Computed values

1. La3MgO [Pm-3m], (111) surface, ending in La3Mg over O: r²SCAN+rVV10 work function φ 3.15 eV
2. B2Rh3Y(11-21) surface [P6/mmm], top layer Rh, then YRh2B2: r2SCAN work function φ 4.17 eV
3. cubic Laves phase Co2Ta, Cu at infinite dilution: r2SCAN (remark: it replaces Ta) enthalpy of solution at saturation 0.09 eV, solute misfit volume -5.0 Å³ per solute atom
4. NSbSr2Zn(10-1) surface [P21/m], top layer Sb, then Sr: r²SCAN+rVV10 out-of-plane displacement of outer antimony atoms (positive away from the slab centre) -0.12 Å